[r²SCAN+rVV10//rev-vdW-DF2] reaction Al(CH3CH(CH2)CH3)* + H* → Al* + CH3CH(CH3)CH3* on Al-terminated D023-ZrAl3(110) (remark: the same calculation in rev-vdW-DF2 missed its lab check): activation barrier from the separately adsorbed reactants = 1.86 eV